DFT results

At the r2SCAN+DMFT at 600 K with a fixed double counting, paramagnetic, with an assumed rate for phonons level, Fe5Zn4 (I4/mmm, no. 139) shows a DMFT-calculated specific electrical resistance at 600 K of 129 μΩ·cm and a paramagnetic-state thermoelectric power at 600 K from dynamical mean-field theory of -5 μV/K.
According to r2SCAN+DMFT at 600 K with a fixed double counting, paramagnetic, with an assumed rate for phonons, Zr2MnFe3 (R-3m, no. 166) has a DMFT-calculated specific electrical resistance at 600 K of 108 μΩ·cm.
According to r2SCAN+DMFT at 600 K with a fixed double counting, paramagnetic, with an assumed rate for phonons, α-dicobalt silicide (remark: with mostly assumed scattering) has a DMFT-calculated specific electrical resistance at 600 K of 102 μΩ·cm.
According to r2SCAN+DMFT at 600 K with a fixed double counting, paramagnetic, with an assumed rate for phonons, face-centered cubic cobalt (double counting: fixed, bands: r2scan, kelvin: 600) (remark: with mostly assumed scattering) has a DMFT-calculated specific electrical resistance at 600 K of 17 μΩ·cm.
According to r2SCAN+DMFT at 600 K with a fixed double counting, paramagnetic, with an assumed rate for phonons, Mn2FeB2 (P4/mbm, no. 127) has a DMFT-calculated specific electrical resistance at 600 K of 88 μΩ·cm.
At the r2SCAN+DMFT at 600 K with a fixed double counting, paramagnetic, with an assumed rate for phonons level, FeNi6Ge (Fm-3m, no. 225) (double counting: fixed, bands: r2scan, kelvin: 600) shows a DMFT-calculated specific electrical resistance at 600 K of 128 μΩ·cm and a Seebeck coefficient S at T = 600 K from dynamical mean-field theory of 10.8 μV/K.
According to r2SCAN+DMFT at 600 K with a fixed double counting, paramagnetic, with an assumed rate for phonons, monoclinic Cr3Te4 has a DMFT-calculated specific electrical resistance at 600 K of 373 μΩ·cm and a Seebeck coefficient S at T = 600 K from dynamical mean-field theory of -7.4 μV/K.
According to r2SCAN+DMFT at 600 K with a fixed double counting, paramagnetic, with an assumed rate for phonons, Nd2Mn3CuGe4 (P-4m2, no. 115) has a DMFT-calculated specific electrical resistance at 600 K of 269 μΩ·cm and a Seebeck coefficient S at T = 600 K from dynamical mean-field theory of 2.8 μV/K.